Simulation summary

| crystal | symmetry | functional | heat of formation [eV/atom] |
|---|---|---|---|
| CaSc2Pd3 | P4/mmm | DFT (r2SCAN) | -0.85 |